Crystal & Symmetry & System & Method & Remark & Result \\
\hline
Sr2ZnWO6 & P21/c & Al on Zn's site & r2SCAN with HSE06 band edges & further charges may be stable; The perfect crystal gains by a distortion that a defect or a carrier set off in another calculation, so it is probably unstable at 0 K, and these numbers are for the undistorted form & zero phonon line (hole capture at charge 0) 3.74 eV; relaxation energy (hole capture at charge 0) 0.89 eV; mean phonon energy (hole capture at charge 0) 79 meV; lower bound on the Huang Rhys factor (hole capture at charge 0) 11.3; classical barrier to nonradiative capture (hole capture at charge 0) 2.27 eV; emission peak if radiative (hole capture at charge 0) 2.85 eV \\
alpha-quartz silica & - & pair made of a nitrogen dopant on an oxygen site and a nitrogen dopant on an oxygen site & HSE06 & the host may rearrange around N_O–N_O(+3); N_O–N_O(+3) may not be converged & binding energy (positive if they attract) (Fermi level at the valence band's top) 2.45 eV \\
antiperovskite Co3ZnC & - & neutral cobalt vacancy defect, under cobalt-rich conditions & r2SCAN & - & formation energy 0.98 eV \\
Cr0.119Mo0.881Si2 & P6222 & chemically disordered alloy & r2SCAN & - & volume 13.1 Å³/atom \\
SrAl2Ge2 & P-3m1 & (10-10) surface, ending in half a plane of Sr over AlGe & r2SCAN & - & surface energy 0.88 J/m2 \\
titanium nickel oxide (Ti4Ni2O) & Fd-3m & isolated Sr solute atom & r2SCAN & it replaces Ti & heat of solution at saturation 3.23 eV; change of volume 13.3 Å³ per solute atom \\
Y6AsO12 & R-3 & (21-34) surface, ending in Y6AsO12 over Y6AsO12 & r2SCAN & - & outer atoms move out from slab middle (As) -0.41 Å \\
NbPdSi & Pnma & (001) surface, ending in Nb over Si & r2SCAN & - & work function 4.22 eV \\
α-quartz GeO2 & P3121 & F on O's site next to a vacancy of O & r2SCAN & F_O–v_O(+3) may not be converged & metastable transition level above valence band (+3/+2) 1.85 eV \\
uranium palladium germanide (UPd2Ge2) & I4/mmm & (101) facet, terminated by U over Pd and, on the other side, terminated by Pd over Ge & r2SCAN & - & mean surface energy 1.36 J/m²; mean tensile surface stress averaged over directions 0.8 N/m \\
CeRu4P12 & Im-3 & (100) surface, ending in 4 P over 4 Ru, from the bulk band edges & HSE06 & - & electron affinity 4.81 eV \\
Heusler Ni2ZnGe(100) slab & - & terminated by a half-occupied layer of Ni over ZnGe & r2SCAN & - & surface energy 1.76 J/m2 \\
Na3AsS3 & P213 & interstitial As & r2SCAN with HSE06 band edges & - & unpaired electrons (charge +1) 0.00; unpaired electrons (charge 0) 1; unpaired electrons (charge -1) 0.00 \\
zinc oxide & - & pair made of a lithium dopant on a zinc site and a sulfur dopant on an oxygen site & HSE06 & Li_Zn–S_O(+5) can rearrange into a lower defect; Li_Zn–S_O(+5) may not be converged; shallow levels aren't counted & highest stable charge 5 e \\
Ti3CO3(10-1) slab & P21/m & terminated by O over O and 3 Ti & r2SCAN & - & work function 4.20 eV \\
Mg3Al2Si3O12 garnet & - & titanium dopant on an aluminum site & r2SCAN with HSE06 band edges & - & zero phonon line (hole capture at charge 0) 4.46 eV; relaxation energy (hole capture at charge 0) 1.25 eV; mean phonon energy (hole capture at charge 0) 93 meV; lower bound on the Huang Rhys factor (hole capture at charge 0) 13.5; classical barrier to nonradiative capture (hole capture at charge 0) 2.07 eV; emission peak if radiative (hole capture at charge 0) 3.21 eV \\